Calculated properties

## clean (110) surface of tungsten, reaction WF6 → WF5* + F* at a full inhibitor layer of acetic acid (bound by AcOH → C2H3O2* + ½ H2; 7.4 per nm²), less one molecule per cell,, 1.48 nm² supercell, gas pressure 10 Pa
transition-state theory on r2SCAN+rVV10 results
remark: not checked against measurements; from a constrained structure, not a true saddle; the adsorbed precursor is ionized, so this holds only at about one per cell; the inhibitors move aside, over an unknown barrier; with estimated vibrations
Arrhenius activation energy at 400 °C, relative to the adsorbed state: 2.04 eV
log10 of the first-order pre-exponential factor for reaction of the adsorbed species in s⁻¹ at 400 °C: 11.0
log10(k/s⁻¹) from the adsorbed state at 400 °C: -4.2
log10 of forward reaction events per site per second at 400 °C, disregarding the reverse reaction: -8.3

## amorphous HfO2 with 6.7 OH per nm², reaction O-H* + GaMe3 → O-GaMe2* + CH4 (GaMe3 = trimethylgallium) at a full inhibitor layer of aniline (bound by aniline + OH* → C6H6N* + H2O; 4.2 per nm²), 1.19 nm² cell, gas at 10 Pa
transition-state theory on ωB97M-V//r2SCAN+rVV10 results
remark: not checked against measurements; one patch of a glass that a learned potential made; with estimated vibrations
Arrhenius activation energy at 250 °C, relative to the adsorbed state: 1.26 eV
log10(k/s⁻¹) from the adsorbed state at 250 °C: -4.1
log k_b (base 10, backward reaction, s⁻¹) at 250 °C: -10.5
Arrhenius-form activation energy for release of the gaseous product from the surface at 250 °C: 0.06 eV
log10 of the first-order rate constant for desorption of the gaseous product in s⁻¹ at 250 °C: 12.1
lg of the reactive collision probability at the surface at 250 °C: -15.2

## clean (0001) surface of ruthenium, reaction TiBr4 → TiBr4* (between the inhibitors) at a full inhibitor layer of (dimethylamino)trimethylsilane (bound by SiMe3(NMe2) → SiC5H14N* + ½ H2; 1.9 per nm²), 1.57 nm² supercell, gas pressure 10 Pa
transition-state theory on rev-vdW-DF2//r2SCAN+rVV10 results
remark: not checked against measurements; from a constrained structure, not a true saddle; the adsorbed precursor is ionized, so this holds only at about one per cell; the inhibitors move aside, over an unknown barrier; the top may be a constrained point on the way into the layer; with estimated vibrations
Arrhenius activation energy at 400 °C, relative to the adsorbed state: 0.09 eV
log10(k/s⁻¹) from the adsorbed state at 400 °C: 12.2
log10 of forward reaction events per site per second at 400 °C, disregarding the reverse reaction: 3.1

## clean TiN(100) surface, reaction Ru(tmm)(CO)3 → Ru(tmm)(CO)2* + CO* (Ru(tmm)(CO)3 = tricarbonyl(trimethylenemethane)ruthenium) at a full inhibitor layer of 1-octanethiol (bound by OctSH → C8H17S* + ½ H2; 5.6 per nm²), less one molecule per cell,, 1.78 nm² supercell, gas pressure 10 Pa
transition-state theory on rev-vdW-DF2//r2SCAN+rVV10 results
remark: not checked against measurements; a higher saddle may lie on the way; from a constrained structure, not a true saddle; its electronic state is in doubt; the reference layer relaxed to a lower form; with estimated vibrations
Arrhenius activation energy at 250 °C, relative to the adsorbed state: 2.73 eV
log10(k/s⁻¹) from the adsorbed state at 250 °C: -15.0
log10 of forward reaction events per site per second at 250 °C, disregarding the reverse reaction: -25.7

## a-SiO2 slab with 4.1 surface OH per nm², reaction O-H* + RuCpEt(CO)2 → O-RuEt(CO)2* + CpH (RuCpEt(CO)2 = dicarbonyl(cyclopentadienyl)(ethyl)ruthenium) at a full inhibitor layer of bis(dimethylamino)dimethylsilane (bound by SiMe2(NMe2)2 + H* → SiC4H12N* + C2H7N; 2.1 per nm²), 1.45 nm² supercell, gas pressure 10 Pa
transition-state theory on HSE06-D3(BJ)//r2SCAN+rVV10 results
remark: not checked against measurements; an unconfirmed saddle; one patch of a glass that a learned potential made; the slab has a lower form; with estimated vibrations
Arrhenius activation energy at 250 °C, relative to the adsorbed state: 2.52 eV
log10(k/s⁻¹) from the adsorbed state at 250 °C: -12.3
log k_b (base 10, backward reaction, s⁻¹) at 250 °C: 11.9
lg of the reactive collision probability at the surface at 250 °C: -23.6

## clean (110) surface of copper, reaction Ru(tmm)(CO)3 → C7H5O3Ru* + H* (by C-H scission; Ru(tmm)(CO)3 = tricarbonyl(trimethylenemethane)ruthenium), 1.08 nm² supercell, gas pressure 10 Pa
transition-state theory on r2SCAN+rVV10 results
remark: this method missed its lab check on sticking probabilities; a higher saddle may lie on the way; the adsorbed molecule has a nearly broken bond; with estimated vibrations
Arrhenius activation energy at 250 °C, relative to the adsorbed state: 1.08 eV
log10 of the first-order pre-exponential factor for reaction of the adsorbed species in s⁻¹ at 250 °C: 13.7
log10(k/s⁻¹) from the adsorbed state at 250 °C: 3.3